With transition-state theory on r2SCAN+rVV10 (no better than guessing on published processes), we obtain for the initial uptake of (benzene)(1,3-cyclohexadiene)ruthenium after the inhibitor aniline (100 Pa; a full layer wherever it stays) on pair of bare Ru(0001) and, as its reference, amorphous SiO₂ with 4.1 OH/nm² (precursor at 10 Pa) (remark: this method missed its lab check on sticking probabilities; first steps on ideal surfaces, not a film's selectivity; one patch of a glass that a learned potential made; the limits are for a further step that takes 1 s or no time; the slab has a lower form; this approach missed its lab check on selectivity; uptake on Ru(0001) is rough; uptake on SiO2 may be too low) a lower bound on the orders of magnitude by which uptake is faster on Ru(0001) than on SiO₂ at 150 °C of -2.3, a lower bound on the orders of magnitude by which uptake is faster on Ru(0001) than on SiO₂ at 250 °C of -1.8, a lower bound on the orders of magnitude by which uptake is faster on Ru(0001) than on SiO₂ at 350 °C of -1.5, a log10(uptake rate on Ru(0001) / uptake rate on SiO₂) at 150 °C, upper limit of 0.4, a log10(uptake rate on Ru(0001) / uptake rate on SiO₂) at 250 °C, upper limit of 3.0 and a log10(uptake rate on Ru(0001) / uptake rate on SiO₂) at 350 °C, upper limit of 4.8.